{"compound": "w-GaN with 12.5% Hf and 4.17% compensating vacancies on the cation sublattice", "system": "zero stress, one Ga40Hf6N48 special quasirandom structure (SQS), single-domain", "method": "r2SCAN meta-GGA", "remark": "not checked against measurements", "elastic constant C11 [GPa]": 303, "elastic constant C12 [GPa]": 129, "elastic constant C13 [GPa]": 100, "elastic constant C33 [GPa]": 292, "elastic constant C44 [GPa]": 84}
{"compound": "wurtzite GaN with Ca on 25% of the cation sites and Ti on 25% of the cation sites", "system": "stress-free, one quasi-random Ga24Ca12Ti12N48 cell, single domain", "method": "DFT (PBEsol)", "remark": "not checked against measurements", "elastic constant C11 [GPa]": 219, "elastic constant C12 [GPa]": 121, "elastic constant C13 [GPa]": 108, "elastic constant C33 [GPa]": 182, "elastic constant C44 [GPa]": 60}
{"compound": "wurtzite AlN with 8.33% Sr and 8.33% Si on the cation sublattice", "system": "zero stress, one Al40Sr4Si4N48 special quasirandom structure (SQS), single-domain", "method": "DFT (PBEsol)", "remark": "not checked against measurements", "elastic constant C11 [GPa]": 313, "elastic constant C12 [GPa]": 123, "elastic constant C13 [GPa]": 107, "elastic constant C33 [GPa]": 313, "elastic constant C44 [GPa]": 91}
{"compound": "Pca2₁ ZrO2 with 3.12% Sr on cation sites, compensated by vacancies on 1.56% of O sites", "system": "one Zr31SrO63 quasi-random supercell as a single-domain (001) film, equibiaxial strain of +3%, Voigt axes set with 1 on the long axis and 3 on the polarization vector counted from the fluorite structure", "method": "DFT (PBEsol)", "remark": "not checked against measurements", "elastic constant C11 [GPa]": 142, "elastic constant C22 [GPa]": 301, "elastic constant C33 [GPa]": 301, "elastic constant C23 [GPa]": 90, "elastic constant C13 [GPa]": 43, "elastic constant C12 [GPa]": 21}
{"compound": "wurtzite ZnO with Li on 8.33% of the cation sites and Ga on 8.33% of the cation sites", "system": "stress-free, one quasi-random Zn40Li4Ga4O48 cell, single domain", "method": "r2SCAN+rVV10", "remark": "not checked against measurements", "elastic constant C11 [GPa]": 198, "elastic constant C12 [GPa]": 120, "elastic constant C13 [GPa]": 102, "elastic constant C33 [GPa]": 193, "elastic constant C44 [GPa]": 37}
{"compound": "Pca2₁ ZrO2 with 3.12% Be on cation sites, compensated by vacancies on 1.56% of O sites", "system": "one Zr31BeO63 quasi-random supercell as a single-domain (111) film, equibiaxial strain of -2%, Voigt axes set with 1 on the long axis and 3 on the polarization vector counted from the fluorite structure", "method": "r2SCAN+rVV10", "remark": "not checked against measurements", "elastic constant C11 [GPa]": 390, "elastic constant C22 [GPa]": 376, "elastic constant C33 [GPa]": 337, "elastic constant C23 [GPa]": 123, "elastic constant C13 [GPa]": 127, "elastic constant C12 [GPa]": 168}
{"compound": "Pca2₁ HfO2 with 6.25% Pb on cation sites, compensated by vacancies on 3.12% of O sites", "system": "fully relaxed, one Hf30Pb2O62 special quasirandom structure (SQS), single-domain, x_1 along the long axis and x_3 along P, with P referenced to fluorite", "method": "r2SCAN+rVV10", "remark": "not checked against measurements", "elastic constant C11 [GPa]": 363, "elastic constant C22 [GPa]": 355, "elastic constant C33 [GPa]": 358, "elastic constant C23 [GPa]": 116, "elastic constant C13 [GPa]": 102, "elastic constant C12 [GPa]": 129}
{"compound": "wurtzite Al0.75Sc0.25N with 8.33% Ca and 8.33% Zr on the cation sublattice", "system": "zero stress, one Al28Sc12Zr4Ca4N48 special quasirandom structure (SQS), single-domain", "method": "DFT-LDA", "remark": "not checked against measurements", "elastic constant C11 [GPa]": 273, "elastic constant C12 [GPa]": 156, "elastic constant C13 [GPa]": 138, "elastic constant C33 [GPa]": 166, "elastic constant C44 [GPa]": 94}
{"compound": "wurtzite Al0.67Sc0.33N with B on 16.7% of the cation sites", "system": "(0001) film at -1% biaxial strain, one quasi-random Al24Sc16B8N48 cell, single domain", "method": "r2SCAN+rVV10", "remark": "not checked against measurements", "elastic constant C11 [GPa]": 300, "elastic constant C12 [GPa]": 162, "elastic constant C13 [GPa]": 127, "elastic constant C33 [GPa]": 227, "elastic constant C44 [GPa]": 90}
{"compound": "wurtzite AlN with 6.25% Zn on the cation sublattice compensated by V_N on 2.08% of N sites", "system": "zero stress, one Al45Zn3N47 special quasirandom structure (SQS), single-domain", "method": "DFT (PBEsol)", "remark": "not checked against measurements", "elastic constant C11 [GPa]": 347, "elastic constant C12 [GPa]": 131, "elastic constant C13 [GPa]": 104, "elastic constant C33 [GPa]": 323, "elastic constant C44 [GPa]": 100}
{"compound": "wurtzite AlN with 12.5% Ga and 12.5% Y on the cation sublattice", "system": "zero stress, one Al36Ga6Y6N48 special quasirandom structure (SQS), single-domain", "method": "DFT-LDA", "remark": "not checked against measurements", "elastic constant C11 [GPa]": 321, "elastic constant C12 [GPa]": 141, "elastic constant C13 [GPa]": 124, "elastic constant C33 [GPa]": 296, "elastic constant C44 [GPa]": 91}
{"compound": "polar orthorhombic (Pca21) Hf0.5Zr0.5O2 with uncompensated vacancies on 1.56% of the O sites", "system": "(111) film at 0% biaxial strain, one quasi-random Hf16Zr16O63 cell, single domain, axis 1 the long one and 3 along the polarization as counted from fluorite", "method": "r2SCAN+rVV10", "remark": "not checked against measurements", "elastic constant C11 [GPa]": 391, "elastic constant C22 [GPa]": 396, "elastic constant C33 [GPa]": 373, "elastic constant C23 [GPa]": 126, "elastic constant C13 [GPa]": 114, "elastic constant C12 [GPa]": 153}
{"compound": "polar orthorhombic (Pca21) ZrO2 with Y on 12.5% of the cation sites and Nb on 12.5% of the cation sites", "system": "stress-free, one quasi-random Zr24Y4Nb4O64 cell, single domain, axis 1 the long one and 3 along the polarization as counted from fluorite", "method": "HSE06 hybrid DFT", "remark": "not checked against measurements", "elastic constant C11 [GPa]": 240, "elastic constant C22 [GPa]": 358, "elastic constant C33 [GPa]": 357, "elastic constant C23 [GPa]": 108, "elastic constant C13 [GPa]": 55, "elastic constant C12 [GPa]": 80}
{"compound": "w-AlN with 6.25% Zr and 2.08% compensating vacancies on the cation sublattice", "system": "(0001) layer biaxially strained by 0%, one quasi-random Al44Zr3N48 structure, one polar domain", "method": "DFT-LDA", "remark": "not checked against measurements", "elastic constant C11 [GPa]": 358, "elastic constant C12 [GPa]": 147, "elastic constant C13 [GPa]": 117, "elastic constant C33 [GPa]": 305, "elastic constant C44 [GPa]": 108}
{"compound": "wurtzite AlN doped with In (8.33% of all cation sites), with the dopants restricted to alternating c-planes", "system": "single-domain configuration, supercell of Al44In4N48, σ_ij = 0 for all components", "method": "r2SCAN+rVV10", "remark": "not checked against measurements", "elastic constant C11 [GPa]": 385, "elastic constant C12 [GPa]": 137, "elastic constant C13 [GPa]": 106, "elastic constant C33 [GPa]": 375, "elastic constant C44 [GPa]": 113}
{"compound": "Pca2₁ ZrO2 with 6.25% Bi on cation sites, compensated by vacancies on 1.56% of O sites", "system": "fully relaxed, one Zr30Bi2O63 special quasirandom structure (SQS), single-domain, x_1 along the long axis and x_3 along P, with P referenced to fluorite", "method": "r2SCAN+rVV10", "remark": "not checked against measurements", "elastic constant C11 [GPa]": 342, "elastic constant C22 [GPa]": 353, "elastic constant C33 [GPa]": 352, "elastic constant C23 [GPa]": 120, "elastic constant C13 [GPa]": 104, "elastic constant C12 [GPa]": 133}
{"compound": "orthorhombic Pca2₁ HfO2", "system": "(011) film, equibiaxial strain +1%, single domain, long axis labelled 1, polarization axis labelled 3 with its sense taken from the fluorite parent", "method": "r2SCAN+rVV10", "remark": "not checked against measurements", "elastic constant C11 [GPa]": 369, "elastic constant C22 [GPa]": 403, "elastic constant C33 [GPa]": 397, "elastic constant C23 [GPa]": 126, "elastic constant C13 [GPa]": 101, "elastic constant C12 [GPa]": 137}
{"compound": "polar orthorhombic (Pca21) Hf0.5Zr0.5O2 with La on 6.25% of the cation sites, Si on 3.12% of the cation sites and compensating vacancies on 1.56% of the O sites", "system": "stress-free, one quasi-random Zr15Hf14La2SiO63 cell, single domain, axis 1 the long one and 3 along the polarization as counted from fluorite", "method": "r2SCAN+rVV10", "remark": "not checked against measurements", "elastic constant C11 [GPa]": 335, "elastic constant C22 [GPa]": 352, "elastic constant C33 [GPa]": 347, "elastic constant C23 [GPa]": 127, "elastic constant C13 [GPa]": 116, "elastic constant C12 [GPa]": 132}
{"compound": "wurtzite Al0.75Sc0.25N with substitutional Mg (4.17% of cations) and substitutional O (4.17% of anions)", "system": "zero stress, one Al34Sc12Mg2N46O2 special quasirandom structure (SQS), single-domain", "method": "HSE06 hybrid DFT", "remark": "not checked against measurements", "elastic constant C11 [GPa]": 322, "elastic constant C12 [GPa]": 145, "elastic constant C13 [GPa]": 129, "elastic constant C33 [GPa]": 234, "elastic constant C44 [GPa]": 105}
{"compound": "Pca2₁ Hf0.5Zr0.5O2 with 12.5% Yb on cation sites, compensated by vacancies on 3.12% of O sites", "system": "fully relaxed, one Hf14Zr14Yb4O62 special quasirandom structure (SQS), single-domain, x_1 along the long axis and x_3 along P, with P referenced to fluorite", "method": "DFT-LDA", "remark": "not checked against measurements", "elastic constant C11 [GPa]": 356, "elastic constant C22 [GPa]": 398, "elastic constant C33 [GPa]": 401, "elastic constant C23 [GPa]": 143, "elastic constant C13 [GPa]": 133, "elastic constant C12 [GPa]": 161}
{"compound": "wurtzite GaN with 16.7% Zn and 16.7% Si on the cation sublattice", "system": "(0001) layer biaxially strained by 0%, one quasi-random Ga32Zn8Si8N48 structure, one polar domain", "method": "DFT (PBEsol)", "remark": "not checked against measurements", "elastic constant C11 [GPa]": 337, "elastic constant C12 [GPa]": 128, "elastic constant C13 [GPa]": 97, "elastic constant C33 [GPa]": 374, "elastic constant C44 [GPa]": 89}
{"compound": "Pca2₁ HfO2 with 6.25% Sc on cation sites, compensated by vacancies on 1.56% of O sites", "system": "one Hf30Sc2O63 quasi-random supercell as a single-domain (111) film, equibiaxial strain of -1%, Voigt axes set with 1 on the long axis and 3 on the polarization vector counted from the fluorite structure", "method": "DFT (PBEsol)", "remark": "not checked against measurements", "elastic constant C11 [GPa]": 402, "elastic constant C22 [GPa]": 393, "elastic constant C33 [GPa]": 393, "elastic constant C23 [GPa]": 136, "elastic constant C13 [GPa]": 130, "elastic constant C12 [GPa]": 165}
{"compound": "Pca2₁ Hf0.5Zr0.5O2 with 6.25% Sr on cation sites, compensated by vacancies on 3.12% of O sites", "system": "one Hf15Zr15Sr2O62 quasi-random supercell as a single-domain (001) film, equibiaxial strain of -2%, Voigt axes set with 1 on the long axis and 3 on the polarization vector counted from the fluorite structure", "method": "DFT (PBEsol)", "remark": "not checked against measurements", "elastic constant C11 [GPa]": 388, "elastic constant C22 [GPa]": 331, "elastic constant C33 [GPa]": 367, "elastic constant C23 [GPa]": 129, "elastic constant C13 [GPa]": 134, "elastic constant C12 [GPa]": 173}
{"compound": "Pca2₁ Hf0.5Zr0.5O2 with 6.25% Lu on cation sites, compensated by vacancies on 1.56% of O sites", "system": "one Hf15Zr15Lu2O63 quasi-random supercell as a single-domain (001) film, equibiaxial strain of +2%, Voigt axes set with 1 on the long axis and 3 on the polarization vector counted from the fluorite structure", "method": "DFT (PBEsol)", "remark": "not checked against measurements", "elastic constant C11 [GPa]": 259, "elastic constant C22 [GPa]": 347, "elastic constant C33 [GPa]": 337, "elastic constant C23 [GPa]": 108, "elastic constant C13 [GPa]": 80, "elastic constant C12 [GPa]": 84}
{"compound": "Pca2₁ HfO2 with 6.25% Er on cation sites, compensated by vacancies on 1.56% of O sites", "system": "one Hf30Er2O63 quasi-random supercell as a single-domain (111) film, equibiaxial strain of -2%, Voigt axes set with 1 on the long axis and 3 on the polarization vector counted from the fluorite structure", "method": "r2SCAN meta-GGA", "remark": "not checked against measurements", "elastic constant C11 [GPa]": 417, "elastic constant C22 [GPa]": 414, "elastic constant C33 [GPa]": 410, "elastic constant C23 [GPa]": 143, "elastic constant C13 [GPa]": 138, "elastic constant C12 [GPa]": 174}
{"compound": "wurtzite ZnO with Cd on 25% of the cation sites", "system": "stress-free, one quasi-random Zn36Cd12O48 cell, single domain", "method": "r2SCAN+rVV10", "remark": "not checked against measurements", "elastic constant C11 [GPa]": 187, "elastic constant C12 [GPa]": 126, "elastic constant C13 [GPa]": 113, "elastic constant C33 [GPa]": 184, "elastic constant C44 [GPa]": 30}
{"compound": "polar orthorhombic (Pca21) HfO2 with Y on 6.25% of the cation sites, Ti on 3.12% of the cation sites and compensating vacancies on 1.56% of the O sites", "system": "stress-free, one quasi-random Hf29Y2TiO63 cell, single domain, axis 1 the long one and 3 along the polarization as counted from fluorite", "method": "DFT-LDA", "remark": "not checked against measurements", "elastic constant C11 [GPa]": 406, "elastic constant C22 [GPa]": 401, "elastic constant C33 [GPa]": 399, "elastic constant C23 [GPa]": 141, "elastic constant C13 [GPa]": 136, "elastic constant C12 [GPa]": 167}
{"compound": "polar orthorhombic (Pca21) HfO2 with In on 6.25% of the cation sites and Nb on 6.25% of the cation sites", "system": "stress-free, one quasi-random Hf28In2Nb2O64 cell, single domain, axis 1 the long one and 3 along the polarization as counted from fluorite", "method": "r2SCAN+rVV10", "remark": "not checked against measurements", "elastic constant C11 [GPa]": 385, "elastic constant C22 [GPa]": 407, "elastic constant C33 [GPa]": 396, "elastic constant C23 [GPa]": 133, "elastic constant C13 [GPa]": 111, "elastic constant C12 [GPa]": 150}
{"compound": "polar orthorhombic (Pca21) HfO2 with Ti on 3.12% of the cation sites", "system": "stress-free, one quasi-random Hf31TiO64 cell, single domain, axis 1 the long one and 3 along the polarization as counted from fluorite", "method": "r2SCAN meta-GGA", "remark": "not checked against measurements", "elastic constant C11 [GPa]": 362, "elastic constant C22 [GPa]": 410, "elastic constant C33 [GPa]": 405, "elastic constant C23 [GPa]": 128, "elastic constant C13 [GPa]": 99, "elastic constant C12 [GPa]": 134}
{"compound": "polar orthorhombic Hf0.5Zr0.5O2 containing Sn on 6.25% of cation sites and uncompensated V_O on 3.12% of O sites", "system": "fully relaxed, one Hf15Zr15Sn2O62 special quasirandom structure (SQS), single-domain, x_1 along the long axis and x_3 along P, with P referenced to fluorite", "method": "DFT (PBEsol)", "remark": "not checked against measurements", "elastic constant C11 [GPa]": 334, "elastic constant C22 [GPa]": 338, "elastic constant C33 [GPa]": 338, "elastic constant C23 [GPa]": 113, "elastic constant C13 [GPa]": 98, "elastic constant C12 [GPa]": 121}
{"compound": "wurtzite AlN with 8.33% Mg and 8.33% Si on the cation sublattice", "system": "(0001) layer biaxially strained by +3%, one quasi-random Al40Mg4Si4N48 structure, one polar domain", "method": "DFT (PBEsol)", "remark": "not checked against measurements", "elastic constant C11 [GPa]": 312, "elastic constant C12 [GPa]": 93, "elastic constant C13 [GPa]": 104, "elastic constant C33 [GPa]": 246, "elastic constant C44 [GPa]": 117}
{"compound": "polar orthorhombic (Pca21) ZrO2", "system": "(101) film at 0% biaxial strain, single domain, axis 1 the long one and 3 along the polarization as counted from fluorite", "method": "DFT-LDA", "remark": "not checked against measurements", "elastic constant C11 [GPa]": 405, "elastic constant C22 [GPa]": 394, "elastic constant C33 [GPa]": 373, "elastic constant C23 [GPa]": 133, "elastic constant C13 [GPa]": 129, "elastic constant C12 [GPa]": 167}